DFT results

Calculations on a Cl atom (bonded to Si, and to Ti of the surface) of intact adsorbed SiH2Cl2 on hydroxylated anatase TiO2(001), with 4.7 terminal OH per nm² (coverage 0.78 per nm²) with r²SCAN+rVV10 (remark: the real surface's full reconstruction is left out; partly dissociated, with a bond stretched by over 18%) yield a bond length Cl-Si of 2.51 Å, a bond length Cl-Ti (to the surface) of 2.43 Å and a height above the adsorbate-free surface's top heavy atom of 0.8 Å.